Formula & Space group & System & Functional & Remark & Formation energy per atom [eV per atom] & experiment \\
\hline
rhombohedral LiF2H & #166 & - & SevenNet-l3i5 (machine-learned potential) & - & -2.34 & formation enthalpy = -938.05 kJ/mol \\
trigonal InB3N2P2 & #156 & - & PBE+D3(BJ) & - & -0.13 & - \\
monoclinic AlSc2N3 & #12 & - & DFT (PBE) & - & -1.60 & - \\
orthorhombic ordered Si0.1Ge0.9 & #44 & - & PET-OMat-S (machine-learned potential) & - & 0.01 & - \\
orthorhombic MnHgTe2 & #47 & - & PET-OMat-S (machine-learned potential) & - & -0.01 & - \\
PtNiGeSi & Pm & - & r²SCAN+rVV10 & doubtful: it includes the strain energy of another functional's geometry & -0.49 & - \\
orthorhombic ordered In0.5Al0.25Ga0.25Sb0.75As0.25 & #38 & - & PET-OMat-S+D3(BJ) (machine-learned potential) & - & -0.08 & - \\
trigonal IrOTe & #156 & - & r²SCAN+rVV10 & - & -0.06 & - \\
hexagonal Ni3Pd3GeSi2 & #174 & - & DFT (LDA) & doubtful: it includes the strain energy of another functional's geometry & -0.64 & - \\
SbNb2PO10 & Pm & - & DFT (PBEsol) & doubtful: it includes the strain energy of another functional's geometry & -1.94 & - \\
Y4AsO4Cl & C2/m & - & RPBE & doubtful: it includes the strain energy of another functional's geometry & -2.91 & - \\
trigonal Mo2NbN3 & #164 & - & DFT (PBEsol) & - & -0.83 & - \\
TaMoSSe3 & P3m1 & - & rev-vdW-DF2 & - & -0.82 & - \\
trigonal Ga3AsSb2 & #156 & - & DFT (PBE) & - & -0.20 & - \\
rhombohedral PbCdO3 & #155 & - & SevenNet-l3i5 (machine-learned potential) & - & -0.95 & - \\
cubic FeBa2I6 & #225 & - & SevenNet-l3i5 (machine-learned potential) & - & -1.20 & - \\
cubic perovskite FeSrO3 & - & FM state & DFT (PBE) & doubtful: it includes the strain energy of another functional's geometry & -1.99 & - \\
tetragonal Ni2CN & #123 & - & vdW-DF-C09 & - & 0.60 & - \\
trigonal Sn2Ge5Si5 & #156 & - & PET-OMat-S (machine-learned potential) & - & 0.08 & - \\
rhombohedral ordered GaTe0.5Se0.5 & #160 & - & vdW-DF-C09 & - & -0.43 & - \\
orthorhombic Al3As2Sb & #20 & - & SevenNet-l3i5 (machine-learned potential) & - & -0.36 & - \\
monoclinic Nb6As5P & #5 & - & DFT (PBE) & - & -0.75 & - \\
Sr-åkermanite (MgSr2Si2O7) & #113 & - & PBEsol+D3 & doubtful: it includes the strain energy of another functional's geometry & -3.06 & formation enthalpy = -921.74 kcal/mol (298 K) \\
L11 PtCu & R-3m & - & DFT (LDA) & - & -0.14 & - \\